Simulation summary

At the r2SCAN+rVV10 level, MoSb [P4/nmm, tetragonal] shows a strain ε of the layer when freed from the bulk of -1.2 %, a repeat distance per layer in the bulk of 8.05 angstrom and a shortest distance between atoms in adjacent layers of 3.85 angstrom.

According to r2SCAN, paired Mg-on-Zn and Zn-on-Mg antisites in ordered Mg₀.₅Zn₀.₅O [R3̄m, rhombohedral] (charge: 0) has an energy required to interchange two atoms on nearby lattice sites of -0.03 eV.

According to r2SCAN+rVV10 with HSE06 band edges, S-site F (F_S) in NbS₄ [C2/c, monoclinic] (frac. coords [0.23, 0.31, 0.76], Wyckoff symbol 8f) (remark: further charges may be stable) has a number of unpaired electrons in the 0 charge state of 1 and a number of unpaired electrons in the -1 charge state of 0.00.

According to r2SCAN+U, a neutral O vacancy in orthorhombic CaVO3 [Pnma] (site 8d at 0.22 0.53 0.7, O-rich) has a ΔM_tot of 0.0 μ_B.